Compound & Symmetry & Case & Functional & Remark & Result \\
\hline
nitrogen substituting for oxygen in amorphous gallium zinc oxide with Ga:Zn = 1:2 & - & O site originally coordinated by two Ga at 1.86 and 1.87 Å and one Zn at 2.00 Å & HSE06 (relaxed in HSE06) & a learned potential made the glass; not checked against measurements, and a related check on crystals missed; one site in one model & effective correlation energy U_eff -0.13 eV \\
isolated neutral Cu–Re atom pair & - & unrestricted formalism, lowest electronic state obtained & scalar-relativistic r²SCAN & - & N↑ − N↓ at 0.35 Å separation 0.00; N↑ − N↓ at 0.4 Å separation 0.00; N↑ − N↓ at 0.45 Å separation 0.00; N↑ − N↓ at 0.5 Å separation 0.00; N↑ − N↓ at 0.7 Å separation 2; N↑ − N↓ at 0.8 Å separation 2 \\
the reaction N2H4* → 2 NH2* on Ru(0001) precovered with 1.3 (Cp) per nm² & - & 1.59 nm² cell & rev-vdW-DF2 & this method missed its lab check on clean surfaces' barriers; the clean surface's cell may differ in width & change in transition-state energy from the clean surface, with both energies relative to the gas 0.29 eV \\
pristine Mo(110) & - & Ga atom (bonded to 3 C, and to 3 Mo of the surface) of intact adsorbed GaMe3, 0.89 nm⁻² coverage & RPBE ΔSCF on r²SCAN+rVV10 geometries & not checked against measurements; at best metastable, as a reacted form is lower & core-level Ga 2p3/2 binding-energy shift (relative to Ga bonded to 3 C in gaseous GaMe3, after adding the adsorbate-free surface's work function) -2.43 eV \\
amorphous indium gallium zinc oxide with an atomic ratio of In:Ga:Zn = 3:1:2 & - & 24 Zn atoms, defect-free, melt-quenched sample 4 & HSE06 on r²SCAN geometries & such values missed their lab check; a learned potential made the glass & all-site mean magnitude of C_Q (eQV_zz/h) for ⁶⁷Zn 21.3 MHz; average magnitude of C_Q(⁶⁷Zn) for the 18 Zn atoms bonded to 4 O 21.7 MHz; average magnitude of C_Q(⁶⁷Zn) for the 6 Zn atoms bonded to 5 O 20.2 MHz \\
Li & Fm-3m & - & DFT-r2SCAN & not checked against measurements & ρλ at constant λ 9.62 ×10⁻¹⁶ Ω m² \\
reaction dmap* → CH3N(CH3)CH2C(CH3)O* + H* on Al-terminated θ-CuAl2(001) & - & dmap: 1-dimethylamino-2-propoxide & r²SCAN+rVV10//rev-vdW-DF2 & not checked against measurements & ΔE$_{r}$ (each adsorbed species calculated separately) 0.48 eV \\
Mg segregant at the Ti-terminated Mo(110)/TiN(111) coincidence interface & - & solute occupying the most open Mo site, one per 0.98 nm², surface cells matched 14:13, rotated by 0.8°, TiN strained 0.2% and -2.7% & DFT-r2SCAN & not checked against measurements; an idealized interface, with no sites tried inside the TiN & impurity segregation energy with respect to the substitutional position in bulk Mo (negative = attractive) 0.09 eV \\